First-principles data

formula & symmetry & system & theory & remark & result \\
\hline
monoclinic HfO$_{2}$ & - & S–Zr complex (S$_{O}$–Zr$_{Hf}$), ground-state configuration in each charge state & DD-r2SCAN & not checked against measurements & defect relaxation volume in charge state -1 at E$_{F}$ = E$_{VBM}$ 7.1 Å^3; Ω$_{rel}$ for q = -1 with E$_{F}$ at the conduction-band minimum 5.9 Å^3 \\
cubic InP & F$\bar{4}$3m, No. 216 & Be–N complex (Be$_{In}$–N$_{P}$), ground-state configuration in each charge state & r2SCAN & - & defect relaxation volume in charge state +2 at E$_{F}$ = E$_{VBM}$ 15.3 Å^3; Ω$_{rel}$ for q = +2 with E$_{F}$ at the conduction-band minimum 42.7 Å^3; (dE_f/dε_∥)_min over orientations, (001) biaxial strain, tension positive, q = +2, E$_{F}$ = E$_{VBM}$ -91 meV/%; biaxial strain coefficient of the defect formation energy ((001) plane, tensile positive), highest value over all orientations, charge state +2, Fermi energy at the valence-band edge 4 meV/%; strain derivative of the defect formation energy for uniaxial stress along [110] (tensile strain positive), charge state +2, E$_{F}$ at the VBM, minimum over defect orientations -59 meV/%; max. dE_f/dε over orientations (uniaxial stress ∥ [110], tensile ε > 0, q = +2, E$_{F}$ = E$_{VBM}$) 24 meV/% \\
wurtzite AlN & P6$_{3}$mc, No. 186 & Hf–Y complex (Hf$_{Al}$–Y$_{Al}$), ground-state configuration in each charge state & HSE06 & not checked against measurements & defect relaxation volume in charge state -1 at E$_{F}$ = E$_{VBM}$ 22.7 Å^3; Ω$_{rel}$ for q = -1 with E$_{F}$ at the conduction-band minimum 15.7 Å^3; linear strain dependence of the formation energy under in-plane biaxial tension on (001), defect charge -1, Fermi level pinned at the valence band edge -683 meV/%; strain derivative of the defect formation energy for uniaxial stress along [100] (tensile strain positive), charge state -1, E$_{F}$ at the VBM, minimum over defect orientations -248 meV/%; max. dE_f/dε over orientations (uniaxial stress ∥ [100], tensile ε > 0, q = -1, E$_{F}$ = E$_{VBM}$) -240 meV/% \\
c-Si & - & Ga-vacancy complex (Ga$_{Si}$–V$_{Si}$), ground-state configuration in each charge state & r2SCAN & - & relaxation volume in charge state 0 -7.2 Å^3; lowest (most negative or least positive) strain derivative of the formation energy among defect orientations, (001) biaxial tension, q = 0 24 meV/%; upper bound over defect orientations of the formation energy change per unit tensile biaxial strain in the (001) plane, defect charge 0 117 meV/%; dE_f/dε for uniaxial stress ∥ [110] (ε > 0 in tension, q = 0, min. over orientations) -13 meV/%; highest slope of formation energy vs. tensile strain among defect orientations, uniaxial stress along [110], charge 0 100 meV/% \\
beta-Ga$_{2}$O$_{3}$ & - & Hf–H complex (Hf$_{Ga}$–H$_{i}$), ground-state configuration in each charge state & HSE06 & not checked against measurements & relaxation volume in charge state 0 11.9 Å^3; rate of change of formation energy with (001) in-plane biaxial tensile strain at charge 0 -232 meV/%; dE_f/dε (uniaxial stress ∥ [100], tensile ε > 0, q = 0) -64 meV/% \\
wurtzite GaN & P6$_{3}$mc, No. 186 & Mn–Sn complex (Mn$_{Ga}$–Sn$_{Ga}$), ground-state configuration in each charge state & HSE06 & not checked against measurements & relaxation volume in charge state 0 10.4 Å^3; rate of change of formation energy with (001) in-plane biaxial tensile strain at charge 0 -201 meV/%; dE_f/dε for uniaxial stress ∥ [100] (ε > 0 in tension, q = 0, min. over orientations) -72 meV/%; highest slope of formation energy vs. tensile strain among defect orientations, uniaxial stress along [100], charge 0 -62 meV/% \\
zinc-blende GaAs & - & Be-for-Ga substitution (Be$_{Ga}$), ground-state configuration in each charge state & DD-r2SCAN & - & defect relaxation volume in charge state -1 at E$_{F}$ = E$_{VBM}$ -12.4 Å^3; Ω$_{rel}$ for q = -1 with E$_{F}$ at the conduction-band minimum -30.6 Å^3; linear strain dependence of the formation energy under in-plane biaxial tension on (001), defect charge -1, Fermi level pinned at the valence band edge 66 meV/%; rate of change of formation energy with axial tensile strain, stress applied along [110] only, charge -1, electron chemical potential at the valence band maximum 33 meV/% \\
4H-SiC & - & Be–S complex (Be$_{Si}$–S$_{C}$), ground-state configuration in each charge state & HSEsol & not checked against measurements & defect relaxation volume in charge state +1 at E$_{F}$ = E$_{VBM}$ 6.8 Å^3; Ω$_{rel}$ for q = +1 with E$_{F}$ at the conduction-band minimum 7.2 Å^3; linear strain dependence of the formation energy under in-plane biaxial tension on (001), defect charge +1, Fermi level pinned at the valence band edge -191 meV/%; strain derivative of the defect formation energy for uniaxial stress along [100] (tensile strain positive), charge state +1, E$_{F}$ at the VBM, minimum over defect orientations -108 meV/%; max. dE_f/dε over orientations (uniaxial stress ∥ [100], tensile ε > 0, q = +1, E$_{F}$ = E$_{VBM}$) -59 meV/% \\
Ta & Im$\bar{3}$m, No. 229 & vacancy-trapped sulfur, nearest neighbors of S: 5 Ta & r2SCAN & rough, from a coarse k-mesh & trace of the relaxation volume tensor -0.9 Å^3 \\
rock-salt MgO & - & interstitial Cr atom (Cr$_{i}$), ground-state configuration along the migration path & HSE06 & not checked against measurements & defect relaxation volume in charge state +1 at E$_{F}$ = E$_{VBM}$ 28.0 Å^3; Ω$_{rel}$ for q = +1 with E$_{F}$ at the conduction-band minimum 38.3 Å^3 \\
alpha-Al2O3 & R-3c & Ca on Al's site next to Mg on Al's site, in its lowest form at each charge & HSE06 & not checked against measurements & defect relaxation volume in charge state -1 at E$_{F}$ = E$_{VBM}$ 16.5 Å^3; Ω$_{rel}$ for q = -1 with E$_{F}$ at the conduction-band minimum 8.3 Å^3 \\
rock-salt TaC & - & Zr–vacancy complex (Zr$_{Ta}$–V$_{Ta}$), ground-state configuration along the migration path & RPBE & a rival form or path lies close; not checked against measurements & trace of the relaxation volume tensor 0.5 Å^3 \\